Calculated properties

Formula	Symmetry	Theory	Result
Cu2HgSnTe2Se2	Fmm2	r2SCAN+rVV10	imaginary part of the interband dielectric function at 3 eV 7.4; imaginary part of the interband dielectric function at 5 eV 9.2
Hf-Pd compound HfPd3	R-3m	DFT-r2SCAN	imaginary part of the interband dielectric function at 3 eV 25; imaginary part of the interband dielectric function at 5 eV 9.1
CaNiAs (calcium nickel arsenide)	P63/mmc	DFT-r2SCAN	imaginary part of the interband dielectric function at 0.5 eV 5.3; imaginary part of the interband dielectric function at 0.75 eV 29; imaginary part of the interband dielectric function at 1 eV 7.7; imaginary part of the interband dielectric function at 1.25 eV 11; imaginary part of the interband dielectric function at 1.5 eV 15; imaginary part of the interband dielectric function at 2 eV 4.6
Ba-Ca-Au compound BaCaAu10	Pmmm	DFT-r2SCAN	imaginary part of the interband dielectric function at 0.5 eV 75; imaginary part of the interband dielectric function at 0.75 eV 23; imaginary part of the interband dielectric function at 1 eV 14; imaginary part of the interband dielectric function at 1.25 eV 9.9; imaginary part of the interband dielectric function at 1.5 eV 8.9; imaginary part of the interband dielectric function at 2 eV 12